Calculated properties

Hf(OEt)4 adsorbed on amorphous Al2O3 with 7.2 OH per nm², molecularly adsorbed at 0.45 per nm²; r2SCAN+rVV10 (remark: one small patch, and a learned potential made the glass; the surface is metastable, as it has a lower form; a bond of the surface opens); shortest bond from adsorbate Hf to surface O: 2.32 angstrom; shortest bond from adsorbate O to surface Al: 1.84 angstrom; largest adsorption-induced change in Hf-O bond length: 0.314 angstrom; largest adsorption-induced change in C-O bond length: 0.029 angstrom